DFT results

Br1 I3 Pb3 S1 [P21/m], (001) surface, top layer I, then Br, from the bulk band edges by HSE06 hybrid DFT → valence band maximum below the vacuum level 6.24 eV
Cd1 Sb2 [I4122], (110) surface, top layer half a plane of Cd, then 2 Sb, from the bulk band edges by r2SCAN+rVV10 → valence band maximum below the vacuum level 4.71 eV